Simulation summary

According to DFT (r2SCAN), rhombohedral Ag16Ta15WO48 in #148 has a net magnetization of 0.00 Bohr magnetons per atom. According to r2SCAN+rVV10, rhombohedral BiSb3Te6 in #160 has an E_form of -0.17 eV/atom. According to DFT (PBEsol), Zr5Sn3O in P63/mcm has a K0 of 133 GPa. At the DFT (r2SCAN) level, tetragonal TaNb2W2 in #139 shows a mean surface energy of the equilibrium morphology of 2.863 J/m2, a flatness of the crystal's equilibrium form of 1.12, an equilibrium crystal shape (ECS) elongation of 1, a sphericity of the equilibrium crystal shape of 0.95 and a ΔEf (5 nm particle) of 0.325 eV/atom.